{"formula": "Si on C's site near the interface of nitrided SiO2 on the polar faces of 4H-SiC", "case": "3.1 Å into the 4H-SiC from interface 2, the C face, (000-1), of 4H-SiC against nitrided SiO2, at a site bonded to 4 Si", "xc": "HSE06", "remark": "one site in one model; this method missed its lab check; includes rebonding", "mass-weighted distortion ΔQ (0/-2) [amu^½ Å]": 10.1}
{"formula": "uncoated wurtzite-phase ZnO (10-10)", "case": "ordered monolayer of the thiol C12H10S (R-SH → RS* + H*, R = biphenyl-4-yl, H* on a surface anion), coverage 2.39 molecules nm⁻², 2 per surface cell", "xc": "rev-vdW-DF2", "remark": "this kind of calculation missed its lab check", "SAM thickness (uncoated surface's top atom to molecules' top atom, H atoms excluded) [Å]": 6.1}
{"formula": "diamond cubic Si", "sg": "Fd-3m", "case": "substitutional S atom adjacent to a substitutional Sn atom, charge +1, spin 1/2, about C3v symmetry, nucleus: Si with 4 Si at 2.36 Å, 5.86 Å from the atom with the most spin, mean of 6 alike", "xc": "HSE06", "remark": "probably depends on the cell's size; the isotropic part lacks core polarization", "weakest principal silicon-29 hyperfine coupling [MHz]": -15.0, "²⁹Si principal hyperfine coupling constant (intermediate in magnitude) [MHz]": -15.2, "silicon-29 hyperfine interaction along the principal axis of strongest coupling [MHz]": -16.6}
{"formula": "pristine Ir(111)", "case": "Hf atom (bonded to 4 N, and to 2 Ir of the surface) of intact adsorbed Hf(NEtMe)4, at a coverage of 0.63/nm²", "xc": "r²SCAN+rVV10", "shortest Hf–N bond length [Å]": 2.05, "maximum bond distance r_max(Hf–N) [Å]": 2.37, "shortest adsorbate–surface Hf–Ir distance [Å]": 2.86, "maximum bond length r_max(Hf–Ir_surf) [Å]": 2.92, "height z (z = 0 at the top heavy atom of the adsorbate-free surface) [Å]": 2.6}
{"formula": "cubic RuAl", "sg": "Pm-3m", "case": "randomly distributed substitutional Nb on Al sites, 6% of Al sites, equivalent to 2.8 per 100 total lattice sites, no thermal vibrations, isotropic average", "xc": "LDA + Kubo-Greenwood on PBEsol geometries", "electrical resistivity in the T → 0 limit [μΩ-cm]": 12.9, "concentration-normalised residual resistivity of the defects [μΩ cm per % of sites]": 4.6}
{"formula": "gaseous Ru(O2CH)", "case": "name: (formato)ruthenium", "xc": "binary-encounter-Bethe (BEB) theory on G0W0 levels//ωB97X-D3(BJ)", "remark": "not checked against measurements", "total electron impact ionisation cross-section at 10 eV [Å²]": 0.418, "total electron impact ionisation cross-section at 12 eV [Å²]": 1.34, "total electron impact ionisation cross-section at 15 eV [Å²]": 2.96, "total electron impact ionisation cross-section at 20 eV [Å²]": 5.52, "total electron impact ionisation cross-section at 30 eV [Å²]": 8.93, "total electron impact ionisation cross-section at 50 eV [Å²]": 11.8}
{"formula": "amorphous gallium-zinc oxide (5:1 Ga:Zn)", "case": "O atom (bonded to 3 Ga at 1.89 to 1.98 Å), quenched sample no. 7, free of defects", "xc": "LAK on r²SCAN geometries", "remark": "such values missed their lab check; a learned potential made the glass", "¹⁷O QCC (C_Q) [MHz]": 3.48}
{"formula": "Se vacancy with added 2 F near the interface of amorphous Al2O3 on monolayer WSe2", "case": "distance to interface 1 = 1.6 Å, in 1L-WSe2", "xc": "HSE06+D3(BJ)", "remark": "one site in one model; includes a wider rearrangement of the stack; not checked against measurements", "energy released on binding 2 free F atoms at constant charge 0 [eV]": 9.23, "energy released on binding 2 free F atoms at constant charge -1 [eV]": 9.42, "binding energy (positive if bound) relative to 2 free F atoms (Fermi level at the VBM of monolayer WSe2) [eV]": 9.23, "binding energy (positive if bound) relative to 2 free F atoms (Fermi level at mid-gap of monolayer WSe2) [eV]": 9.23}
{"formula": "interstitial H near the interface of HfO2 on GaN(0001)", "case": "2.5 Å into the GaN from interface 1, the Ga face, (0001), of GaN against HfO2, bonded to 1 N at charge +1, bonded to 3 Ga at charge -1", "xc": "HSE06", "remark": "one site in one model; a metastable level; this method missed its lab check", "(0/-1) charge transition level above the VBM of GaN [eV]": 1.90, "CTL (0/-1) depth below the GaN CBM [eV]": 1.31, "ε(0/-1) − E_VBM, a-HfO2 [eV]": 2.98, "(0/-1) charge transition level below the CBM of amorphous HfO2 [eV]": 2.58}
{"formula": "2H-phase WS2 (P63/mmc) with 4.17% Zr-for-W substitution (dopant concentration 7.7×10²⁰ cm⁻³)", "case": "bulk layered structure, periodically repeated neutral impurities, r2SCAN+rVV10 lattice of the pure host, spin-orbit coupling not included", "xc": "HSE06 on r²SCAN+rVV10 geometries", "remark": "not checked against measurements", "computed energy gap of the pure host crystal [eV]": 1.576, "computed HOMO–LUMO gap of the doped supercell over the sampled k-points [eV]": 0.260}
{"formula": "α-Ge", "case": "substitutional Al atom adjacent to a substitutional S atom, lowest-energy structure taken separately for each charge", "xc": "HSE06", "relaxation volume for q = -1, E_F at the VBM [Å^3]": 2.9, "relaxation volume in charge state -1 with the Fermi level at the conduction band minimum [Å^3]": -5.2, "(dE_f/dε_∥)_min over orientations, (001) biaxial strain, tension positive, q = -1, E_F = E_VBM [meV/%]": -27, "biaxial strain coefficient of the defect formation energy ((001) plane, tensile positive), highest value over all orientations, charge state -1, Fermi energy at the valence-band edge [meV/%]": 2, "strain derivative of the defect formation energy for uniaxial stress along [110] (tensile strain positive), charge state -1, E_F at the VBM, minimum over defect orientations [meV/%]": -63, "max ∂E_form/∂ε for [110] uniaxial stress, tension positive, maximum taken over orientations, charge state q = -1, ε_F = VBM [meV/%]": 37}
{"formula": "a free-standing (-111) film of 6 cation layers cut from monoclinic (P21/c) HfO2", "case": "with 2 H2O taken up on each face, doped with 1 Si for Hf per 44 Å² cell, dopants in the outermost cation layer", "xc": "one-shot HSE06 on r²SCAN+rVV10 orbitals and geometries", "remark": "the same calculation in r2SCAN+rVV10 missed its lab check; includes a lasting rearrangement of the host", "ΔE_seg of Si from the film centre (favourable if < 0) [eV per Si]": -1.385}
{"formula": "β-Si3N4(0001) with 6.0 NH2 and 6.0 NH per nm²", "case": "C atom (in a molecule with no bond to the surface; bonded to 4 C) of intact adsorbed dicobalt hexacarbonyl tert-butylacetylene, coverage 0.67 per nm²", "xc": "r²SCAN ΔSCF on r²SCAN+rVV10 geometries", "remark": "its lab check passed, but had no case like this", "binding energy E_b of the carbon 1s level with respect to the vacuum level of the surface without adsorbates (calibrated to one measured line) [eV]": 290.28}
{"formula": "gaseous Nb(CF3)Cl4", "case": "name: tetrachloro(trifluoromethyl)niobium", "xc": "ωB97X-D3(BJ)", "net Hirshfeld charge on the Nb atom [e]": 0.71, "trifluoromethyl group charge (Hirshfeld) [e]": -0.19, "least positive Hirshfeld charge at a single Cl center [e]": -0.14, "highest Hirshfeld charge on any Cl atom [e]": -0.11}
{"formula": "hexagonal Re", "sg": "P63/mmc", "case": "substitutional Na atom", "xc": "r²SCAN", "net Bader charge of sodium [e]": 0.72, "μ(Na) [μB]": 0, "defect relaxation volume [Å^3]": 2.2, "d_min(Na-Re) [Å]": 2.78}
{"formula": "amorphous-phase InGaZnO4", "case": "O atom (bonded to 1 In and 2 Ga; 2.96 Å from the defect) at an O vacancy holding one H (charge -1; as H on metal; the missing O was bonded to 1 In, 2 Ga and 1 Zn; nearest metals Zn at 1.9 Å, Ga at 1.9 Å, In at 2.5 Å, Ga at 2.9 Å and Ga at 3.1 Å)", "xc": "HSE06 on r²SCAN geometries", "remark": "such values missed their lab check; a learned potential made the glass; it may ionize in a larger cell; metals trap two of the electrons, and in HSE06 such forms are almost never as stable as charge +1; includes a lasting rearrangement of the glass", "¹⁷O QCC (C_Q) [MHz]": 5.78}
{"formula": "zinc-blende GaP", "case": "Ni interstitial, ground-state configuration along the migration path", "xc": "HSE06", "remark": "not checked against measurements", "algebraically smallest eigenvalue of P_ij, the elastic dipole tensor, in the 0 charge state (positive if the crystal expands) [eV]": 2.6, "intermediate principal elastic dipole component, charge 0 (sign convention: positive = expansive) [eV]": 2.6, "P_1 in the 0 charge state (elastic dipole principal values ordered P_1 ≥ P_2 ≥ P_3, positive for dilatation of the crystal) [eV]": 4.4}
{"formula": "gas-phase dissociative ionization e⁻ + GeH3(NEt2) → GeH3⁺ + NEt2 + 2 e⁻", "xc": "CCSD(T)//ωB97X-D3(BJ)", "remark": "not checked against measurements", "thermodynamic threshold energy at 0 K [eV]": 11.01}
{"formula": "neutral Ge–Si bond hydrolysis in Ge(SiH3)(OH)2–SiH3 (SiGe cluster model) in water", "case": "direct reaction in pure water with 6 more waters included explicitly, no intermediate adduct", "xc": "PBE0-D3(BJ)/SMD//B3LYP-D4", "remark": "this method missed its lab check; the change with temperature is unreliable; ωB97M-V's barriers for Ge and SiGe are far above those from measured etch rates", "log10 of the pseudo-first-order Eyring rate constant per bond in s⁻¹ at 80 °C in pure water": -9.8, "log10 of the pseudo-first-order Eyring rate constant per bond in s⁻¹ at 160 °C in pure water": -7.5}
{"formula": "the reaction Hf(HI)(NH)I2* → Hf(NH)I2* + HI* on Hf/N-terminated HfN(100)", "xc": "harmonic transition-state theory on RPBE//rev-vdW-DF2", "remark": "freeing the products takes more than this barrier; a reactant or product has no intact minimum", "decadic logarithm of the forward rate coefficient in s⁻¹ at 200 °C": 10.2, "decadic logarithm of the forward rate coefficient in s⁻¹ at 300 °C": 10.7, "decadic logarithm of the forward rate coefficient in s⁻¹ at 400 °C": 11.0}
{"formula": "4H-SiC", "case": "Be dopant on a Si site adjacent to a Ga dopant on a Si site, 4H polytype, charge 0, spin 1/2, on the hexagonal site of Si and the hexagonal site of Si, about C1 symmetry, nucleus: C with 1 Be at 1.83 Å, 2 Si at 1.84 to 1.86 Å and 1 Ga at 2.09 Å, 3.1 Å from the atom with the most spin", "xc": "PBEsol on HSE06 geometries", "remark": "not fully relaxed; probably depends on the cell's size", "isotropic ¹³C hyperfine coupling constant [MHz]": 5.69, "dipolar part of the ¹³C hyperfine interaction, (A∥ − A_iso)/2 [MHz]": 5.76, "N↑ − N↓ in the atom's Voronoi cell [electrons]": 0.057}
{"formula": "non-crystalline In–Ga–Zn oxide with [In]:[Ga]:[Zn] = 1:4:1", "case": "O atom (bonded to 3 Ga and 1 Zn; 3.12 Å from the defect) at an O vacancy holding one H (charge +1; as H on metal; the missing O was bonded to 1 In, 2 Ga and 1 Zn; nearest metals Ga at 1.8 Å, Zn at 2.1 Å, Ga at 2.3 Å, In at 2.4 Å and Ga at 3.5 Å)", "xc": "r²SCAN", "remark": "such values missed their lab check; a learned potential made the glass", "¹⁷O QCC (C_Q) [MHz]": 3.29, "EFG tensor asymmetry": 0.89}
{"formula": "hexagonal La2O3", "case": "Ni dopant on a La site, charge -1, spin 1, about C3v symmetry, nucleus: O with 1 Ni at 2.00 Å and 3 La at 2.33 Å, 2.0 Å from the atom with the most spin", "xc": "HSE06", "principal component of A(¹⁷O) with the smallest absolute value [MHz]": -11.5, "principal component of A(¹⁷O) with the second-largest magnitude [MHz]": -11.5, "largest-magnitude principal value of the ¹⁷O hyperfine tensor [MHz]": -30.8, "core-polarization contribution to the ¹⁷O isotropic hyperfine coupling constant [MHz]": 4.56}
{"formula": "TiN(111)/o-Hf0.5Zr0.5O2/TiN(111) capacitor with 5.6 excess O atoms/nm²", "case": "added C atom (bonded to 6 Ti at 2.05 to 2.10 Å; 1.1 Å into the electrode from the electrode's outer plane that the polarization points towards) at C on N's site (1.1 Å into the electrode from the electrode's outer plane that the polarization points towards) in a stack", "xc": "r²SCAN", "remark": "one small model of the interface; the oxide has a head-to-head domain wall", "ground-state atoms-in-molecules (AIM) charge on C [e]": -2.06}